We ran PET-MAD-S 1.6 (machine-learned potential) on SnGeO4 in Cmmm (+4.5% uniaxial strain along [100]) and found that its ΔE vs. the undeformed cell is 22.09 meV per atom and its σ (uniaxial, tension positive) is 14.15 GPa. We ran PET-MAD-S 1.6 (machine-learned potential) on GaSc4N5 in R3m, #160 and found that its average volume per atom is 13.8 Å3/atom.